formula	case	method	remark	result
β-Si3N4(0001) with 6.0 NH2 and 6.0 NH per nm²	band of the symmetric N-H stretch of weakly hydrogen-bonded NH2 bonded to Si (5 modes per cell) at the reacting site before the step Mo(CO)6 → Mo(CO)5* + CO, 1.5 nm² cell	PBEsol	such values missed their lab check in r2SCAN+rVV10	harmonic wavenumber (intensity-weighted mean) 3366 cm-1
dissociation of SiH4* into SiH3* and H* on the Si-terminated C54 TiSi2(111) surface precovered with 7.3 Cl atoms/nm²	cell cross-section 1.36 nm^2	harmonic transition-state theory on optB88-vdW//rev-vdW-DF2	the same calculation in rev-vdW-DF2 missed its lab check on clean surfaces' barriers; the surface itself rearranges; the layer rearranges into a lower form than its reference; the layer has a lower arrangement that the search missed; counts from the reactant's rearranged layer; the top may be too high, as its layer is in a higher form than the reactant's; may include a further rebuilding of the surface	log10 of the forward rate constant in s⁻¹ (200 °C) 3.7; log10 of the forward rate constant in s⁻¹ (300 °C) 4.9; log10 of the forward rate constant in s⁻¹ (400 °C) 5.8
gas-phase reaction InMe2(NEtMe) → InMe2 + NEtMe	-	PBE0-D3(BJ)	-	In-N distance to the leaving ligand in the reactant 2.036 Å; total Wiberg-Mayer bond order to the leaving ligand 0.92; relaxed force constant of the bond that breaks 271 N/m; Bader charge on the leaving ligand in the reactant -0.56 e; electronic dissociation energy to unrelaxed fragments 275 kJ/mol
an O vacancy holding one H in amorphous In-Zn oxide (In:Zn = 5:1)	charge +1, with H bonded to Zn at 1.77 Å, Zn at 1.95 Å, In at 1.97 Å, and 2.88 Å from the nearest O	r2SCAN	a learned potential made the glass; this method's wavenumbers just missed their lab check	highest harmonic wavenumber of H 1236 cm-1; Bader charge of H -0.47 e